When the etch step (*Si)2(*SiF)SiF + H2O(g) + H2O(g) → (*Si)2(*SiF)Si(OH) + HF(g) + H2O(g) (H2O replacing F, with a second H2O as the proton's relay) on F-Si(100) surface (2×1, 1 F on each dimer atom) (periodic slab with a lateral area of 1.18 nm²) is calculated with RPBE//r2SCAN+rVV10 (remark: not checked against measurements), the co-adsorption energy of both molecules before reaction (negative if bound) is -0.12 eV, the reaction energy (from the separated reactants to the separated products) is 0.34 eV, the reaction energy (from the separated reactants to the adsorbed products, before desorption) is 0.12 eV and the desorption energy of both gaseous products is 0.21 eV. We ran harmonic transition-state theory on r2SCAN+rVV10//rev-vdW-DF2 on the reaction cyclo[C(CH)CHCHCHCH]* → cyclo[C(C)CHCHCHCH]* + H* on Ir(111) (remark: the same calculation in rev-vdW-DF2 missed its lab check on barriers) and found that its log10 of the forward rate constant in s⁻¹ (200 °C) is 8.0, its log10 of the forward rate constant in s⁻¹ (300 °C) is 8.9, its log10 of the forward rate constant in s⁻¹ (400 °C) is 9.6 and its log10 of the backward rate constant in s⁻¹ (300 °C, per site at unit coverages) is 7.4. We ran ωB97M-V//ωB97X-D3(BJ) on the vapor-phase conversion of GeCl2 and SiH3 into GeCl and SiH3Cl by an abstraction mechanism and found that its Eckart tunneling factor at the highest transition state (100 °C) is 1, its Eckart tunneling factor at the highest transition state (200 °C) is 1, its Eckart tunneling factor at the highest transition state (300 °C) is 1 and its Eckart tunneling factor at the highest transition state (400 °C) is 1. When interstitial C in MgO in Fm-3m (neutral, 2 unpaired electrons, 1e20 defects/cm³) is calculated with r2SCAN + T-matrix and Boltzmann transport (remark: this method missed its lab check; leaves out scattering by the defect's spin or reorientation), the lattice thermal conductivity at 200 K is 55.8 W/(m K), the lattice thermal conductivity at 400 K is 30.3 W/(m K) and the lattice thermal conductivity at 600 K is 20.4 W/(m K). When the reaction Ru(C2H5)Cp(CO)2* + O* → Ru(cyclo[CCHCHCHCH])(C2H5)(CO)2* + OH* on Ru(10-15) is calculated with RPBE//rev-vdW-DF2, the activation barrier from the separately adsorbed reactants is 1.40 eV. When Bi_Ge in α-GeTe in R3m is calculated with DFT-HSE06, the distance from the Bi atom to its nearest neighbour, Te (charge +1) is 2.96 Å and the displacement of the Bi atom from the lattice site (charge +1) is 0.05 Å. We ran r2SCAN+rVV10 on an inhibitor layer of imidazole (bound by imidazole → imidazole*) on amorphous Al2O3 with 7.2 OH per nm² (1.11 nm² cell) (remark: this method missed its lab check on layers' densities and losses; one more molecule would fit; one patch of a glass that a learned potential made; the slab has a lower form) and found that its saturation coverage (until sites run out or further molecules gain over 0.5 eV less than the first) is 1.8 molecules per nm². When the gas-phase reaction TaCl3 → TaCl2 + Cl is calculated with PBE0-D3(BJ) (remark: a ground state's spin is unsure), the Ta-Cl distance to the leaving ligand in the reactant is 2.247 Å, the total Wiberg-Mayer bond order to the leaving ligand is 1.11, the relaxed force constant of the bond that breaks is 217 N/m, the Bader charge on the leaving ligand in the reactant is -0.58 e and the electronic dissociation energy to unrelaxed fragments is 479 kJ/mol. We ran ωB97M-V//ωB97X-D3(BJ) on I atom loss from gaseous WOI2 to form WOI (remark: not checked against measurements) and found that its bond dissociation energy at 0 K is 3.28 eV. We ran transition-state theory with Eckart tunneling on ωB97M-V//ωB97X-D3(BJ) on the gas-phase reaction Hf(CH3O)(MeCp)2(CH3) + C6H5OH → Hf(OC6H5)(CH3O)(MeCp)(CH3) + MeCpH (second reactant: a molecular model of a phenolic hydroxyl; surface modeled: an oxidised carbon mask, or a resist; MeCpH: 1-methylcyclopentadiene) (remark: not checked against measurements; part of the path wasn't followed, so the barrier may be higher) and found that its log10 of the rate constant in cm³ molecule⁻¹ s⁻¹ (100 °C, high-pressure limit) is -23.3, its log10 of the rate constant in cm³ molecule⁻¹ s⁻¹ (200 °C, high-pressure limit) is -21.9, its log10 of the rate constant in cm³ molecule⁻¹ s⁻¹ (300 °C, high-pressure limit) is -21.0 and its log10 of the rate constant in cm³ molecule⁻¹ s⁻¹ (400 °C, high-pressure limit) is -20.3. We ran LDA on r2SCAN+rVV10 geometries on an unsupported 2-cation-layer (111) slab cleaved from ferroelectric o-HfO2 (Pca21) (polar axis [001], (1×2) surface cell of 90 Å², 1 O²⁻ per cell transferred from the P− to the P+ surface, signs refer to the as-cut polarization) (remark: not checked against measurements; the film left that phase as it relaxed, and what it became depends on the search) and found that its excess energy per surface area (mean of both faces, relative to the crystal) is 1.546 J/m², its energy relative to the bulk monoclinic (P21/c) phase is 1131.9 meV per cation, its energy change from the bare film (per pair of charges put on the faces, negative if favorable) is 0.226 eV and its vacuum level at the polarization's positive face minus that at its negative face is -0.46 eV. When the gas-phase reaction Mg(OiPr)2 + NH3 → Mg(NH2)(OiPr) + iPrOH is calculated with ωB97M(2)//PBE0-D3(BJ) (remark: not checked against measurements), the reaction enthalpy at 298 K is 58.2 kJ/mol. We ran r2SCAN+rVV10//rev-vdW-DF2 on the reaction CH3N(CH)CH* → CH3NCH* + CH* on Mo(110) (remark: the same calculation in rev-vdW-DF2 missed its lab check) and found that its activation barrier from the adsorbed reactant is 0.66 eV. When the perovskite phase of CaTiO3 ((001) film at +3% biaxial strain, space group Pmn21) is calculated with r2SCAN+rVV10 (remark: not checked against measurements), the strain energy relative to the stress-free cell is 85.4 meV per formula unit and the mean in-plane stress (positive if tensile) is 7.1 GPa. When an m-ZrO2 (111) slab in vacuum (P21/c, 5 cation layers) (H2O uptake: 4 per 49 Å² per face) is calculated with r2SCAN+rVV10 (remark: not checked against measurements), the mean bond length in cation layer 1 (counted from the surface, mean of both faces) is 2.145 Å, the mean bond length in cation layer 2 (counted from the surface, mean of both faces) is 2.140 Å and the mean bond length in cation layer 3 (counted from the surface, mean of both faces) is 2.141 Å. When the isolated neutral F–Os diatomic system (lowest electronic state found, head-on collision, vs. center-of-mass energy) is calculated with scalar-relativistic PBE0 (remark: not checked against measurements; lacks spin-orbit coupling, which matters here), the distance of closest approach (at 1 eV) is 1.429 Å, the distance of closest approach (at 3 eV) is 1.383 Å, the distance of closest approach (at 10 eV) is 1.274 Å, the distance of closest approach (at 30 eV) is 1.114 Å and the distance of closest approach (at 100 eV) is 0.897 Å.